ωB97M-V//r2SCAN+rVV10 gives the etch step PF3(g) → F (on 1 Ti) + PF2 (on 1 O and 1 Ti) (PF3 breaking its P-F bond) on clean rutile TiO2(110) surface (in-plane supercell area: 1.15 nm2) (remark: not checked against measurements; sensitive to the slab's thickness) an intrinsic barrier from the adsorbed state of 1.03 eV, a TS energy relative to separated reactants of 0.35 eV, a reverse barrier of 2.12 eV and an overall energy barrier (largest energy rise from any state to any later state) of 1.03 eV.